Calculated properties

Sr2Mg3In [R-3m] by r²SCAN → resistivity × MFP, worst axis 17.4 ×10⁻¹⁶ Ω m²
tetragonal intermetallic CrRu₄Al₃ [I4/mmm, #139] by r²SCAN → lightness (L*) 83, colour parameter a* -1, colour coordinate b* 2, C* value in CIELAB color space 2
tetragonal BaIrGeBi [P4/nmm, #129] by HSE06 → theoretical band gap 0.00 eV
BiRhTe [Pmn21] by r²SCAN (remark: metallic, and in good metals electrons carry most of the heat) → Pugh's ratio B/G 1.91, compressional wave velocity 4.12 km/s, vt 2.28 km/s, vm 2.54 km/s, Debye temperature 261 K, minimum lattice contribution to the thermal conductivity 0.57 W/(m K)